Computed values

Task: estimate the the relaxation of a second structure type (r²SCAN+rVV10) result for zinc-blende MnS.
Answer: DFT bandgap shift ΔE$_g$ on going to the rocksalt phase -0.35 eV and volume difference of the rock-salt polymorph relative to the original structure -18.7 %

Q: What does r2SCAN give for Ti$_3$MoAl$_2$ [P$\bar{3}$m1, trigonal]?
A: The compression modulus is 146 GPa.

Q: What does AFQMC on cohesion (with the RPA's size correction) give for Ba$_3$Sc$_2$O$_5$Te [P4/mmm, tetragonal]?
A: The E$_{coh}$ (AFQMC) is 5.87 eV atom⁻¹ and the correlation share of E$_{coh}$ is 33 %.

Task: estimate the HSE06 result for Dy$_3$CrS$_6$ [Pnnm, orthorhombic].
Answer: formation energy from the elements -2.00 eV atom⁻¹